Simulation summary

Calculations on VNiCoSi3 in I212121 with r2SCAN+rVV10 yield a mixing energy relative to Co2VSi3 and Ni2VSi3 in the P-4m2 structure of -52.71 meV atom⁻¹.